Computed values

[SevenNet-0 (machine-learned potential)] SrCaGa4 (F-43m), neutral Ca vacancy, 48-atom cell, from the pure elements: formation energy = 1.11 eV
[PET-MAD-S 1.6 (machine-learned potential)] rhombohedral Rh₃Ca₂As (R3̄m), neutral Rh vacancy (V_Rh), 24 atoms per supercell, pure elements as reference: formation energy = 1.19 eV
[r²SCAN+SOC] tetragonal ZnNiPtTi (I4̄m2), neutral Pt vacancy (V_Pt), 32-site supercell (remark: doubtful: the average over energy may be far from the value at the Fermi level itself, and can even change the other way): density of states within about 0.4 eV of the Fermi level = 0.504 states/eV per atom
[rVV10] rhombohedral TiHf₃Te₈ (R3̄m) (remark: without LO-TO splitting): highest zone-center phonon frequency = 200 cm-1
[r²SCAN] Zn7S4Se3 (R3), neutral S vacancy (site 2 of 2), 28-atom cell, from the pure elements: formation energy = 4.11 eV
[r²SCAN] triclinic PdBaI₄O₁₂ (P1), neutral O vacancy (V_O) (site 4 of 12), 36 atoms per supercell, pure elements as reference: formation energy = 1.77 eV
[r²SCAN] monoclinic Al₅Ir₂NiCo₂ (Cm): calculated band gap = 0.00 eV
[DFT-LDA] Ba3SiGe2O9 (R-3m): hole mass (harmonic mean over directions) = 1.925 m_e, energy of mixing from BaSiO3 and BaGeO3 in the R-3m structure = -12.08 meV/atom
[r²SCAN] Zr3AlN2 (P63/mmc), Sn substituting for Zr (6-fold site), 1 in 24 (remark: doubtful: the cell's symmetry or starting geometry may have kept it from a lower structure): substitution energy = 7.33 eV
[r²SCAN+SOC] monoclinic Pd₈Pt₂Rh (C2/m), (001) surface plane, 5.9 Å thick film (remark: doubtful: it includes the strain energy of another functional's geometry): surface energy = 2.01 J/m2
[HSE] orthorhombic PtNaKAs₂ (Cmcm): volume = 25.1 Å³/atom
[r²SCAN] TaNbW2 (Pmmm), neutral Nb vacancy, 32-atom cell: mean outward shift of the defect site's first shell of neighbours = -0.075 Å, largest shift of a host atom = 0.102 Å